First-principles data

With LDA, we obtain for monoclinic Sr3CaPd2Ni2As8 (space group Cm) (remark: doubtful: it includes the strain energy of another functional's geometry) an energy relative to the composition-weighted average of Sr2PdNiAs4 and Ca2PdNiAs4 in their Amm2 forms of 6.685 meV/atom. With vdW-DF3-opt2, we obtain for triclinic SrCaPdNiAs4 (space group P1) (remark: doubtful: it includes the strain energy of another functional's geometry) an energy relative to the composition-weighted average of Sr2PdNiAs4 and Ca2PdNiAs4 in their Amm2 forms of 3.430 meV/atom.